Calculated properties

With r2SCAN+D3(BJ), we obtain for Cs2NaIrCl6 (Fm-3m, no. 225) (under uniaxial strain of +0.8% in the [110] direction) a computed band gap of 1.94 eV.

With HSE06 hybrid DFT, we obtain for LuAgOS (Cmme, no. 67) a computed band gap of 2.21 eV.